DFT results

1. Bi4Mg3Te9 (C2/m, #12): r²SCAN+rVV10 magnetic moment 0.0 μ_B/atom
2. NiAu2In6 (P-3m1, #164): r2SCAN magnetic moment 0.0 μ_B/atom
3. Sr2YPaO6 (P2_1/c, #14): r2SCAN magnetic moment 0.0 μ_B/atom
4. Ti3Ru6AlSi2 (Immm): r2SCAN magnetic moment 0.0 μ_B/atom
5. BaRh8Ga6Bi2 (Immm, #71): r2SCAN magnetic moment 0.0 μ_B/atom
6. Rh3Si (I4/mcm): r2SCAN magnetic moment 0.0 μ_B/atom
7. Rb2Sc5MgIr8Ge2 (I4/mmm, #139): r²SCAN+rVV10 magnetic moment 0.0 μ_B/atom
8. Zr4InAl3C5Bi2 (P-6m2, #187): r2SCAN magnetic moment 0.0 μ_B/atom
9. SrZnO2 (P3121): r2SCAN magnetic moment 0.0 μ_B/atom
10. SrFeN2 (P-1, #2): r²SCAN+rVV10 magnetic moment 0.0 μ_B/atom
11. Cu3GeNb3O11 (R-3c, #167): r²SCAN+U magnetic moment 0.0 μ_B/atom
12. Ga4As2O9 (Pmna, #53): r2SCAN magnetic moment 0.0 μ_B/atom
13. KCaInI4 (Pnma): r2SCAN magnetic moment 0.0 μ_B/atom
14. CrAsO4 (Imma): HSE06 (remark: the magnetic order is undecided) magnetic moment 0.2 μ_B/atom
15. Zr5Ir3C (P6_3/mcm, #193): r2SCAN magnetic moment 0.0 μ_B/atom
16. Hf3Si (P4_2/n, #86): r2SCAN magnetic moment 0.0 μ_B/atom
17. FrScTe2 (C2/c, #15): r2SCAN magnetic moment 0.0 μ_B/atom
18. VWC2 (P6_3/mmc, #194): r2SCAN magnetic moment 0.0 μ_B/atom
19. BaBeO2 (Fmmm, #69): r2SCAN magnetic moment 0.0 μ_B/atom
20. RbY21Ni14Si14Cl14 (R-3): r²SCAN+rVV10 magnetic moment 0.0 μ_B/atom
21. MgTaN2 (P6_3/mmc, #194): r2SCAN magnetic moment 0.0 μ_B/atom
22. BaYO2 (R-3m, #166): r²SCAN+rVV10 magnetic moment 0.0 μ_B/atom
23. Ba2LaCu4 (R-3m, #166): r²SCAN+rVV10 magnetic moment 0.0 μ_B/atom
24. LiTaMoO6 (P-42_1m, #113): HSE06 magnetic moment 0.0 μ_B/atom
25. AgInZrF8 (C2/c, #15): HSE06 magnetic moment 0.0 μ_B/atom
26. Cr3B2 (Cmmm): r2SCAN magnetic moment 0.1 μ_B/atom
27. Nb5Si3P (P6_3/mcm, #193): r2SCAN magnetic moment 0.0 μ_B/atom
28. Tl7Sc9O24 (P-1): r2SCAN magnetic moment 0.0 μ_B/atom
29. Pt4HgCdB2 (I-42m, #121): PBEsol magnetic moment 0.0 μ_B/atom
30. CaCoRuSi2 (P4/nmm, #129): r2SCAN (remark: the magnetic order is undecided) magnetic moment 0.0 μ_B/atom
31. MgAl2Se4 (Pc, #7): r²SCAN+rVV10 magnetic moment 0.0 μ_B/atom
32. Cs3Li2CuSeS2 (Pmma, #51): rev-vdW-DF2 magnetic moment 0.0 μ_B/atom